DFT results

Rb2PuCl6 [Cmc21]
functional: r2SCAN+U
width of the fully spin-polarized energy window below the VBM: 0.43 eV
energy of the other spin channel's band edge above the conduction band minimum: 1.08 eV

Sb2Te [#63]
functional: r2SCAN+rVV10
principal component of the electric field gradient at the tellurium site: 6.75 ×10²¹ V/m²
EFG asymmetry (Te): 0.58

CuNi6Mo [#123]
functional: DFT (r2SCAN)
bulk modulus: 229 GPa

Al4ZnAg3Y2 [#115]
functional: DFT (r2SCAN)
orbital-resolved DOS at EF for Y 4d (eV⁻¹ per Y atom): 0.84
orbital-resolved DOS at EF for Ag 4d (eV⁻¹ per Ag atom): 0.065
orbital-resolved DOS at EF for Zn 3d (eV⁻¹ per Zn atom): 0.013
orbital-resolved DOS at EF for Al 3p (eV⁻¹ per Al atom): 0.39

Ni2BaP2 [#139]
functional: DFT (r2SCAN)
hyperbolic window width: 0.00 eV
mean ε2 over 800–2500 nm (interband only, no Drude term): 14

PbLiRb2F6 [#166]
functional: r2SCAN shifted to the HSE06 gap
static refractive index n(0): 1.52
optical permittivity ε_opt: 2.30
refractive index at a wavelength of 589 nm: 1.54
long-wavelength Δn: 0.015
birefringence value (Δn) at λ = 589 nm: 0.024
Vd: 22

Al5Pt3Ce [#62]
functional: DFT (r2SCAN)
maximum sphere-projected spin moment: 0.92 μB
energy of the lowest competing magnetic order relative to the lowest altermagnetic order: -3.9 meV per magnetic atom

RaLuSi4N7 [P63mc]
functional: hybrid DFT (HSE06)
computed smallest direct band-gap energy Eg,dir: 4.49 eV
computed Eg^SOC: 4.31 eV
computed min. direct gap (incl. SOC): 4.49 eV